* La4NiMn3O12 (#148), element: La: r²SCAN+rVV10 principal component of the electric field gradient at the lanthanum nucleus 8.12 10²¹ V/m², EFG asymmetry parameter η at La 0.00, lanthanum-139 nuclear quadrupole coupling constant 40.47 MHz, highest zero-field ¹³⁹La quadrupole resonance frequency 8.67 MHz